compound, symmetry, theory, result
Ru₃TbB₂, "P6/mmm, no. 191", r²SCAN, electric field gradient Vzz at Ru -6.70 ×10²¹ V/m²; Ru quadrupolar asymmetry parameter ηQ 0.81; magnitude of the Ru quadrupole coupling constant 74.5 MHz; highest pure quadrupole resonance frequency of ruthenium 20.3 MHz; electric field gradient Vzz at B -0.16 ×10²¹ V/m²; B quadrupolar asymmetry parameter ηQ 0.00
HfCu₂Cs₂Se₄, "C222, no. 21", r2SCAN+rVV10, electric field gradient Vzz at Cs -5.48 ×10²¹ V/m²; Cs quadrupolar asymmetry parameter ηQ 0.03; magnitude of the Cs quadrupole coupling constant 0.455 MHz; highest pure quadrupole resonance frequency of cesium 0.097 MHz; electric field gradient Vzz at Hf 9.33 ×10²¹ V/m²; Hf quadrupolar asymmetry parameter ηQ 0.05